1. Ni5Pd7, thin (100)-oriented layer, around 11 angstroms thick, outermost nickel swapped out for cobalt: HSE06 calculated band gap 0.00 eV